Calculated properties

compound, system, functional, remark, result
"(Y, Nb) co-doped monoclinic HfO2 (P21/c) with 12.5% Y and 12.5% Nb on the cation sites", "stress-free, one quasi-random Hf24Y4Nb4O64 cell", r²SCAN+rVV10, -, ρ 9.051 g/cm³; ω_eff of the polar phonons 334 cm^-1
gaseous AlCl(OSiH3), name: chloro(siloxo)aluminium, ωB97M-V without VV10//ωB97X-D3(BJ), not checked against measurements, rotationally averaged electronic polarisability in the static limit 11.3 Å³
sinoite (Si2N2O), "phosphorus atom occupying a silicon lattice site (PSi), charge -1", r2SCAN, such values missed their lab check, "N 1s initial-state CLS (binding-energy scale, perfect-crystal reference) of one atom at a distance of 3.0 Å from the defect centre -0.38 eV; Si 2p initial-state CLS (binding-energy scale, perfect-crystal reference) of one atom at a distance of 3.4 Å from the defect centre -1.77 eV; O 1s initial-state CLS (binding-energy scale, perfect-crystal reference) of one atom at a distance of 3.4 Å from the defect centre -0.60 eV; N 1s initial-state CLS (binding-energy scale, perfect-crystal reference) of one atom at a distance of 3.5 Å from the defect centre -0.92 eV; Si 2p initial-state CLS (binding-energy scale, perfect-crystal reference) of one atom at a distance of 3.6 Å from the defect centre -1.84 eV; O 1s initial-state CLS (binding-energy scale, perfect-crystal reference) of one atom at a distance of 3.9 Å from the defect centre -0.48 eV"
non-polar orthorhombic (Pbcn) HfO2 with Ba on 3.12% of the cation sites and compensating vacancies on 1.56% of the O sites, "clamped to the polar phase's (111) plane at +3% biaxial strain, in its own lowest orientation, one quasi-random Hf31BaO63 cell", r²SCAN+rVV10, not checked against measurements, short lattice constant of the pseudocubic cell 5.042 Å; intermediate pseudocubic lattice parameter 5.175 Å; maximum pseudocubic lattice parameter 5.519 Å